{"formula": "Ti2IrRh", "sg": "Cmcm", "xc": "PET-MAD-S 1.6 (machine-learned potential)", "formation energy [eV/atom]": -0.9}
{"formula": "monoclinic Zr₂TiN₂", "sg": "C2/m, No. 12", "xc": "DFT-LDA", "remark": "doubtful: it includes the strain energy of another functional's geometry", "formation energy [eV/atom]": -1.8}
{"formula": "rhombohedral Ta₃MoS₇Se", "sg": "R3m, No. 160", "case": "neutral N interstitial (Nᵢ), supercell of 36 atoms", "xc": "DFT-LDA", "mean density of states in a window of roughly ±0.4 eV centred on E_F [states/eV per atom]": 0.384}
{"formula": "2H-NbSe₂", "case": "S substitutional on Se (S_Se), 1 out of 16", "xc": "rev-vdW-DF2", "remark": "doubtful: the cells may differ in a second way, such as a distortion that only some of them made, so their differences needn't come from the stated change", "mean density of states in a window of roughly ±0.4 eV centred on E_F [states/eV per atom]": 0.703}
{"formula": "rhombohedral AuCoO₂(112̄0) surface", "sg": "R3̄m, No. 166", "case": "7.2 Å thin film", "xc": "GGA-PBEsol", "magnetic moment per atom [Bohr magnetons per atom]": 0.2}
{"formula": "CdMg4ZnO6", "sg": "Cm", "xc": "r2SCAN meta-GGA", "formation energy [eV/atom]": -2.4}
{"formula": "trigonal Ta₄Al₂CN(112̄0) surface", "sg": "P3̄m1, No. 164", "case": "4.5 Å thin film", "xc": "r2SCAN meta-GGA", "mean nearest-neighbor separation [Å]": 2.234, "height difference between the highest and lowest nuclei in the film [Å]": 3.131, "shortest nearest-neighbor distance [Å]": 2.005}
{"formula": "monoclinic Sr₄Cu₂Al₃", "sg": "C2/m, No. 12", "xc": "r²SCAN+SOC", "mean density of states in a window of roughly ±0.2 eV centred on E_F [states/eV per atom]": 0.620}
{"formula": "tetragonal La₂GaAl₇", "sg": "P4̄m2, No. 115", "xc": "MS-PBEl", "formation energy [eV/atom]": -0.4}
{"formula": "orthorhombic K₂BC₃N₃", "sg": "Fdd2, No. 43", "case": "P substitutional on N (P_N) (5-fold site), 1 out of 12", "xc": "HSE06 hybrid DFT", "energy of substitution [eV]": 2.0}
{"formula": "Al5PAs4", "sg": "Imm2", "xc": "GGA-PBEsol", "transverse wave speed c_T in a polycrystalline solid [km/s]": 3.432, "Debye temperature from elastic constants [K]": 403.4}
{"formula": "cubic Co₄N", "sg": "Pm3̄m, No. 221", "case": "Mg substitutional on Co (Mg_Co) (12-fold site), 6.25% Mg-doped", "xc": "DFT-LDA", "mean density of states in a window of roughly ±0.4 eV centred on E_F [states/eV per atom]": 1.158, "spin polarization ratio near the Fermi energy [%]": -53.45, "cell spin magnetic moment [Bohr magnetons]": 20.66, "largest single-site spin moment (m_max) [Bohr magnetons]": 1.887}
{"formula": "Y5Ir4Pd", "sg": "P4/mmm", "case": "neutral Ir vacancy (site 1 of 2), 40-atom cell", "xc": "r2SCAN meta-GGA", "mean density of states in a window of roughly ±0.4 eV centred on E_F [states/eV per atom]": 0.502}
{"formula": "monoclinic Li₄Sr₃Ge₂N₆", "sg": "C2/m, No. 12", "xc": "r²SCAN-L", "calculated max. energy gap near E_F [eV]": 2.429, "calculated E_LUMO − E_HOMO [eV]": 2.429}
{"formula": "tetragonal RbAuC₂", "sg": "P4/mmm, No. 123", "case": "neutral Rb interstitial (Rbᵢ), 32 atoms per supercell, pure elements as reference", "xc": "PBEsol+D3(BJ)", "remark": "doubtful: it includes the strain energy of another functional's geometry", "E_form [eV]": -0.7}
{"formula": "monoclinic Ti₃CuAl₂(0 0 1) surface", "sg": "P2/m, No. 10", "case": "20.5 Å thin film", "xc": "r2SCAN meta-GGA", "mean nearest-neighbor separation [Å]": 2.726, "height difference between the highest and lowest nuclei in the film [Å]": 18.58, "shortest nearest-neighbor distance [Å]": 2.656}